Task: estimate the r2SCAN result for Mo$_7$N$_{24}$ [Im-3m].
Answer: modulus of elasticity in shear 22 GPa and modulus of elasticity in tension 60 GPa

Task: estimate the r2SCAN result for Y$_6$B [R-3] (non-spin-polarized).
Answer: E$_f$ 0.05 eV/atom

Task: estimate the r2SCAN result for Ta$_2$Fe$_3$Co [R-3m].
Answer: bulk elastic modulus 204 GPa

Task: estimate the r2SCAN result for CrMn$_2$Pd [I4/mmm].
Answer: E$_f$ -0.26 eV/atom

Q: What does r2SCAN give for the (110) surface plane of Y$_3$TiPd$_4$Sb$_4$ [P-43m]?
A: The γ$_{surf}$ is 1.09 J m-2.

Task: estimate the r2SCAN result for Heusler ScNi$_2$Sn.
Answer: net magnetic moment μ 0.00 μB/atom

Q: What does BEEF-vdW give for CsCl-type VTc (compare: elements)?
A: The DFT formation energy E$_{form}$ (BEEF-vdW) is -0.371 eV/atom and the σ(ΔE$_f$) over the BEEF-vdW ensemble is 0.017 eV/atom.

Q: What does r2SCAN give for Ba$_3$LaCuAs$_4$ [Cm]?
A: The calculated band-gap energy is 0.48 eV.

Task: estimate the r2SCAN result for HfNbFe$_3$Cu [R3m].
Answer: net magnetic moment μ 0.00 μB/atom

Q: What does r2SCAN give for Lu$_5$B$_9$O$_{21}$ [P2/c]?
A: The E$_f$ is -3.06 eV/atom.

Task: estimate the r2SCAN+rVV10 result for Ru$_2$Pd$_3$Sb$_5$ [Pnma].
Answer: E$_f$ -0.33 eV/atom

Task: estimate the r2SCAN result for LaAlZrO$_5$ [C2].
Answer: E$_f$ -3.60 eV/atom

Q: What does HSE06 fit to orders give for Fe$_6$In$_7$GaO$_{21}$ [P2$_1$/m] (transition: Néel)?
A: The HSE06 Weiss constant from a fit to ordered spin states is -835 K.

Q: What does r2SCAN+rVV10 give for the (111) surface plane of TiMnRuAl [F-43m]?
A: The γ$_{surf}$ is 2.34 J m-2.

Q: What does r2SCAN+rVV10 give for Sb$_2$F$_5$ [C2]?
A: The calculated band-gap energy is 1.30 eV.

Task: estimate the r2SCAN result for Fe$_6$Be$_{27}$B$_4$ [R-3m].
Answer: bulk elastic modulus 160 GPa